Computed values

crystal; symmetry; functional; result
betaII-lithium iron silicate; -; DFT (r2SCAN); "modulus of rigidity 48 GPa; Young's modulus 123 GPa"
Tl4LiF5; I4/m, tetragonal; BSE on r2SCAN; "X-ray linear dichroism (XLD) at the fluorine K edge 1.22 Mb; energy of the first F K-edge peak below the conduction band minimum (BSE) -0.1 eV"